First-principles data

Crystal & Space group & Case & Functional & Result \\
\hline
CuNi₂Zr & I4̄m2 & - & PBEsol & electrical resistivity at 300 K 8.4 μΩ cm \\
Cu₅Ag & P4/mmm & - & EAM (force field) & B_0 142 GPa \\
AuNiSr₂N & P4/mmm & - & r2SCAN & ρ_calc 7.123 g/cm³; average nearest-neighbor distance 2.439 angstrom; length of lattice vector a 5.381 angstrom; cell length c 3.582 angstrom; ⟨d⟩ from the Ni site to its 2 NNs 1.791 angstrom \\
Pb4Se3Te & R-3m & - & PBEsol & average volume per atom 29.6 A^3/atom \\
ordered In₀.₇₅Ga₀.₂₅As₀.₂₅Sb₀.₇₅ & R3m & - & r2SCAN & length of lattice vector a 4.483 angstrom; cell length c 44.03 angstrom; ρ_calc 5.553 g/cm³; average nearest-neighbor distance 2.701 angstrom \\
Nb₅Zr & Cmmm & - & LDA & calculated E_gap 0.00 eV \\
ordered In₀.₅Al₀.₂₅Ga₀.₂₅S & P1 & using the In₂AlGaSe₄ cell parameters & PBE0 & calculated E_gap 2.59 eV \\
Na₂CsI₃ & P3̄m1 & - & PBEsol & effective mass of electrons 0.29 m_e \\